{"compound": "monoclinic zirconium dioxide", "system": "Au(Zr), charge -2, spin 1/2, about C1 symmetry, nucleus: O with 1 Au at 2.09 Å and 3 Zr at 2.09 to 2.24 Å, 2.09 Å from the atom with the most spin", "method": "r2SCAN on HSE06 geometries", "remark": "in a test radical the isotropic part was over 25% off the all-electron value", "¹⁷O A_iso [MHz]": -51.0, "axial component of the ¹⁷O hyperfine tensor, (A∥ − A_iso)/2 [MHz]": -12.9}
{"compound": "cubic magnesia (MgO)", "space_group": "Fm-3m", "system": "Mn(Mg), charge +2, spin 3/2, about Oh symmetry, nucleus: O with 1 Mn at 1.93 Å and 5 Mg at 2.13 to 2.34 Å, 1.93 Å from the atom with the most spin, mean of 6 alike", "method": "PBEsol on HSE06 geometries", "¹⁷O A_iso [MHz]": -0.48, "axial component of the ¹⁷O hyperfine tensor, (A∥ − A_iso)/2 [MHz]": 2.94, "e²qQ/h for ¹⁷O [MHz]": -4.00, "Voronoi spin population of the atom [electrons]": 0.035}
{"compound": "monoclinic HfO2", "space_group": "P21/c", "system": "Tc on Hf's site, charge -2, spin 1/2, about C1 symmetry, nucleus: O with 3 Hf at 2.08 to 2.23 Å and 1 Tc at 2.27 Å, 2.27 Å from the atom with the most spin", "method": "DD-PBE0 on HSE06 geometries", "¹⁷O A_iso [MHz]": -8.69, "axial component of the ¹⁷O hyperfine tensor, (A∥ − A_iso)/2 [MHz]": -2.54, "e²qQ/h for ¹⁷O [MHz]": -1.40, "Voronoi spin population of the atom [electrons]": 0.012}
{"compound": "alpha-Al2O3", "space_group": "R-3c", "system": "C on O's site next to Ga on Al's site, charge +1, spin 1/2, about C1 symmetry, nucleus: O with 4 Al at 1.83 to 1.99 Å, 2.74 Å from the atom with the most spin", "method": "DD-PBE0 on HSE06 geometries", "remark": "this charge is never the stable one", "¹⁷O A_iso [MHz]": -9.56, "axial component of the ¹⁷O hyperfine tensor, (A∥ − A_iso)/2 [MHz]": -3.82, "e²qQ/h for ¹⁷O [MHz]": 2.52, "Voronoi spin population of the atom [electrons]": 0.022}
{"compound": "HZO (HfZrO4)", "space_group": "Pc", "system": "La(Hf)–La(Zr), polar orthorhombic phase, Hf and Zr in alternate (001) planes, charge -1, spin 1/2, about C1 symmetry, nucleus: O with 1 Hf at 1.99 Å, 1 Zr at 2.15 Å, 1 O at 2.26 Å and 1 La at 2.57 Å, 2.26 Å from the atom with the most spin", "method": "hybrid DFT (HSE06)", "remark": "this charge is never the stable one; the defect's images may have set the spin's place", "¹⁷O A_iso [MHz]": -47.6, "axial component of the ¹⁷O hyperfine tensor, (A∥ − A_iso)/2 [MHz]": -65.2, "e²qQ/h for ¹⁷O [MHz]": -6.83, "η": 0.48, "Voronoi spin population of the atom [electrons]": 0.405, "l = 0 projected spin population in the atom's PAW sphere [electrons]": 0.009}
{"compound": "alpha-quartz SiO2", "space_group": "P3221", "system": "Zr on Si's site next to Zr on Si's site, charge +1, spin 1/2, about C1 symmetry, nucleus: O with 1 Si at 1.62 Å and 1 Zr at 1.90 Å, 2.51 Å from the atom with the most spin", "method": "PBEsol on HSE06 geometries", "¹⁷O A_iso [MHz]": -3.71, "axial component of the ¹⁷O hyperfine tensor, (A∥ − A_iso)/2 [MHz]": -11.4, "e²qQ/h for ¹⁷O [MHz]": -2.25, "Voronoi spin population of the atom [electrons]": 0.069}